DFT results

| Crystal | Symmetry | Method | Remark | Hole mass (harmonic mean over directions) [m_e] |
|---|---|---|---|---|
| CCl₃F₃Ge | C2/m, No. 12 | BEEF-vdW | doubtful | 3.351 |